DFT results

crystal  space group  functional  result
Ti₃NH₄  #166  r²SCAN  ρ(300 K) 17.6 μΩ-cm
Rh5CdZnIn37  P1  r²SCAN  average volume per atom 23.6 A^3/atom